Calculated properties

Calculations on SnGe3HfSiN8 (space group Pm) (+1.5% uniaxial strain along [100]) with DFT-PBE yield a lattice constant a of 8.297 Å, a lattice constant b of 3.190 Å, a lattice constant c of 8.376 Å, a density of 5.621 g/cm³, a mean distance to the nearest neighbour of 1.865 Å and a shortest distance from Ge to its first shell of neighbours of 1.853 Å. Calculations on monoclinic SnPtTe4 (space group P2/m) (uniaxial strain ∥ [010]: +2%) with PBE+D3(BJ) yield a lattice constant a of 5.318 Å, a lattice constant b of 4.222 Å, a lattice constant c of 7.245 Å, a density of 8.414 g/cm³, a mean distance to the nearest neighbour of 2.778 Å and a shortest distance from Sn to its first shell of neighbours of 2.964 Å. Calculations on ThFe4Al8 (space group I4/mmm) (-0.75% uniaxial strain along [110]) with DFT-PBEsol yield a lattice constant a of 8.690 Å, a lattice constant c of 4.992 Å, a density of 5.914 g/cm³, a mean distance to the nearest neighbour of 2.581 Å, a shortest distance from Fe to its first shell of neighbours of 2.496 Å and a longest distance from Fe to its first shell of neighbours of 2.648 Å. With DFT-PBE, we obtain for ZrTiTa2Ir4Si4 (space group Pm) (-1% biaxial strain in the (001) plane) a lattice constant a of 6.358 Å, a lattice constant b of 3.830 Å, a lattice constant c of 7.394 Å, a density of 12.75 g/cm³, a mean distance to the nearest neighbour of 2.507 Å and a shortest distance from Ti to its first shell of neighbours of 2.671 Å. Calculations on tetragonal BaSnO2 (space group P4mm) with DFT-PBE (remark: doubtful) yield a lattice constant a of 4.273 Å and a lattice constant c of 4.248 Å. With PBE+D3(BJ), we obtain for trigonal ordered AlTe0.5Se0.25S0.25 (space group P3m1) (pressurized to 8 GPa) a lattice constant a of 3.697 Å, a lattice constant c of 15.27 Å, a density of 4.356 g/cm³, a mean distance to the nearest neighbour of 2.442 Å, a shortest distance from Te to its first shell of neighbours of 2.556 Å and a longest distance from Te to its first shell of neighbours of 2.557 Å. Calculations on tetragonal CsTlNb2O7 (space group P4/mmm) (pressurized to 2 GPa) with DFT-PBEsol yield a lattice constant a of 3.832 Å, a lattice constant c of 11.25 Å, a density of 6.381 g/cm³, a mean distance to the nearest neighbour of 2.099 Å, a shortest distance from Nb to its first shell of neighbours of 1.777 Å and a longest distance from Nb to its first shell of neighbours of 1.963 Å. Calculations on trigonal ordered In0.25Ga0.75N (space group P3m1) (uniaxial strain ∥ [0001]: -0.8%) with DFT-PBE yield a lattice constant a of 3.311 Å, a lattice constant c of 21.50 Å, a density of 6.185 g/cm³, a mean distance to the nearest neighbour of 1.979 Å, a shortest distance from Ga to its first shell of neighbours of 1.938 Å and a longest distance from Ga to its first shell of neighbours of 2.007 Å. Calculations on CaTiO2S (space group P4/mmm) with DFT-PBE yield a lattice constant a of 3.890 Å, a lattice constant c of 4.963 Å, a density of 3.361 g/cm³ and a mean distance to the nearest neighbour of 2.213 Å. Calculations on monoclinic MoNbAl4 (space group P2) (pressurized to 5 GPa) with DFT-PBE yield a lattice constant a of 4.876 Å, a lattice constant b of 6.858 Å, a lattice constant c of 8.419 Å, a density of 5.251 g/cm³, a mean distance to the nearest neighbour of 2.633 Å and a shortest distance from Mo to its first shell of neighbours of 2.606 Å. With DFT-PBE, we obtain for cubic Y12Ni6In (space group Im-3) a lattice constant a of 9.723 Å. In experiments on unstrained K2NaAlF6 (cubic elpasolite, Fm-3m), a = 8.122 Å. In experiments on unstrained K2NaAlF6 (elpasolite, Fm-3m), the density is 3.002 g/cm³ (calculated from X-ray cell). Calculations on elpasolite K2NaAlF6 ((111) plane strained biaxially by +2%) with DFT-PBEsol yield a lattice constant a of 8.193 Å, a density of 2.927 g/cm³, a mean distance to the nearest neighbour of 2.073 Å, a shortest distance from Na to its first shell of neighbours of 2.272 Å, a longest distance from Na to its first shell of neighbours of 2.272 Å and a strain normal to the (111) plane of -1.369 %. With DFT-PBEsol, we obtain for rhombohedral NaInCl4 (space group R-3m) (pressurized to 1.5 GPa) a lattice constant a of 4.840 Å, a lattice constant c of 20.12 Å, a density of 3.412 g/cm³, a mean distance to the nearest neighbour of 2.621 Å, a shortest distance from In to its first shell of neighbours of 2.400 Å and a longest distance from In to its first shell of neighbours of 2.400 Å. Calculations on trigonal WCrS2Se2 (space group P3m1) with PBE+D3(BJ) yield a lattice constant a of 3.160 Å, a lattice constant c of 12.30 Å, a density of 7.144 g/cm³, a mean distance to the nearest neighbour of 2.394 Å, a shortest distance from Cr to its first shell of neighbours of 2.306 Å and a longest distance from Cr to its first shell of neighbours of 2.423 Å. With DFT-PBE, we obtain for hexagonal Ho8CoGa3 (space group P63mc) a lattice constant a of 9.961 Å and a lattice constant c of 6.902 Å. With PBE+D3(BJ), we obtain for HfVSSe3 (space group P3m1) a lattice constant a of 3.528 Å, a lattice constant c of 23.34 Å, a density of 6.580 g/cm³, a mean distance to the nearest neighbour of 2.550 Å, a shortest distance from Se to its first shell of neighbours of 2.517 Å and a longest distance from Se to its first shell of neighbours of 2.637 Å.